RaAcFe₂O₅ [P4/mmm] | r²SCAN | misfit strain for the best symmetry-preserving match to Fe(001): 0.5 % | minimum coincidence cell area A_min on Fe(001) (misfit ≤ 2%): 16 Å² | epitaxial strain on Fe(001) (best simple symmetry-preserving lattice match): 0.5 % | misfit strain for the best simple lattice match to Fe(001): 0.5 %
RaNdFe₂O₅ [P4/mmm] | r²SCAN | misfit strain for the best symmetry-preserving match to Fe(001): 1.8 % | minimum coincidence cell area A_min on Fe(001) (misfit ≤ 2%): 16 Å² | epitaxial strain on Fe(001) (best simple symmetry-preserving lattice match): 1.8 % | misfit strain for the best simple lattice match to Fe(001): 1.8 %